SiC (F-43m), S on C's site at the Si core of the 30° Shockley partial, Burgers vector 1/6⟨112⟩, line along ⟨110⟩, glide plane (111), core structure: glide set, with its core atoms paired along the line, one defect per 12.3 Å of line by DFT (r2SCAN) (remark: this method missed its lab check in Si) → dislocation binding energy for a Fermi level 0.49 eV above the valence band maximum, positive if attractive 0.81 eV, dislocation binding energy for a Fermi level 1.72 eV above the valence band maximum, positive if attractive 0.88 eV
Si (Fd-3m), Cu on Si's site at the Frank partial of interstitial type, Burgers vector 1/3⟨111⟩, line along ⟨110⟩, fault plane (111), core structure: 5/7 ring, with every atom fourfold, one defect per 15.4 Å of line by dielectric-dependent r2SCAN hybrid on r2SCAN geometries (remark: the same calculation in r2SCAN missed its lab check) → E$_{b}$ to the dislocation (q = -1, E$_{b}$ > 0 attractive) 2.24 eV
InP (F$\bar{4}$3m, cubic), substitutional Mn on the In site at the P-core 30° Shockley partial, Burgers vector 1/6⟨112⟩, line along ⟨110⟩, glide plane (111), core structure: glide set, with its core atoms paired along the line, one defect per 16.7 Å of line by DFT (r2SCAN) (remark: this method missed its lab check in Si; includes the potential of a charged line, which depends on the cell) → E$_{b}$ to the dislocation (q = -1, E$_{b}$ > 0 attractive) 0.31 eV